Computed values

ordered Mn₃Si₀.₇₅Ge₀.₂₅ (Pm3̄m, no. 221) / PW91 (remark: doubtful: it includes the strain energy of another functional's geometry) / energy of mixing from Mn3Si and Mn3Ge in the Fm-3m structure: 1.518 meV/atom